Calculated properties

| formula | space group | case | method | result | expt. |
|---|---|---|---|---|---|
| CdSiN₂ | P-6m2 | - | r2SCAN+rVV10 | mean atomic volume 14.1 Å³ per atom | - |
| ZrNbCN | P4/mmm | (001) in-plane biaxial strain of +3.6% | PET-OMat-S (machine-learned potential) | strain-induced change in total energy 51.77 meV per atom; direction-averaged in-plane stress σ_ip (positive for tension) 17.83 GPa | - |
| R8 silicon | R-3 | - | LDA | bulk modulus 89 GPa | bulk modulus 108 GPa (Si-XII (r8), pressure derivative fixed at 5, compression) |
| GaBNSb | P3m1 | - | MACE-MPA-0 (machine-learned potential) | C44 20.78 GPa | - |
| Ta₅NbC₃ | Cm | (100)-plane biaxial strain: -3%, cell clamped out of plane | r²SCAN | mean NN distance 2.144 angstrom; d_min(C–first shell) 2.140 angstrom; distance from carbon to the furthest atom in its first coordination sphere 2.188 angstrom | - |
| ordered Sn₁.₅Ge₁.₅N₄ | Imm2 | - | PBE | calculated energy band gap 0.52 eV | - |
| Pd₂Pt₃Ni₃ | Pmmm | - | PBEsol | volumetric mass density 15.24 g/cm³; mean NN distance 2.611 angstrom; unit-cell parameter a 3.792 angstrom; length of lattice vector b 3.799 angstrom; unit-cell parameter c 7.371 angstrom; mean distance between the palladium site and the 12 closest atoms 2.658 angstrom | - |
| bismuth antimonate | P-4m2 | under 10 GPa | PBEsol | D(E) averaged from about 0.2 eV below to about 0.2 eV above E_F 0.166 states/eV per atom | - |
| cubic perovskite barium zirconate | - | Amm2 symmetry before relaxation | PBEsol | ΔE relative to P63/mmc -65.00 meV per atom | - |
| Pt2GeSi | Pmma | +2% biaxial strain in the (001) plane, other dimensions held | PBE | calculated energy band gap 0.00 eV | - |
| In₂AlAs₂Sb | P3m1 | under 2 GPa | PBEsol | mean atomic volume 27.5 Å³ per atom | - |
| Hf₃SnO₈ | P-4m2 | under 4 GPa | r²SCAN | volumetric strain -1.998 % | - |